Calculated properties

crystal	symmetry	case	method	R at 589 nm [%]	RI at 589 nm
scheelite-type LuVO4	I41/a	+3% uniaxial strain along [110]	HSE06+BSE	15.75	2.316